Computed values

## Cu3MoN4 (space group Pmn21)
GGA-PBEsol results
K0: 156 GPa

## Co4NbNi (space group F-43m), on the lattice of NbRhCo4
HSE results
remark: doubtful: the run may have ended in a false, metastable or unconverged electronic or spin state; without LO-TO splitting
highest phonon wavenumber at q = 0 (without LO–TO splitting): 342 cm^-1